DFT results

According to HSE06 hybrid DFT, a 2D sheet of Mo4SeS3Te4 (remark: doubtful: it includes the strain energy of another functional's geometry) has a mixing enthalpy ΔH_mix with respect to MoSTe and MoSeTe in the same 2D structure of -2.079 meV/atom.